crystal & system & functional & remark & average Li–Se bond length (3 bonds of the defect Li, 64-site supercell, single k-point) [Å] \\
\hline
zinc-blende ZnSe & pair made of lithium on the zinc site and a selenium vacancy, charge +1, C3v symmetry & HSE06 at r2SCAN's lattice & the structure may be metastable in r2SCAN & 2.415 \\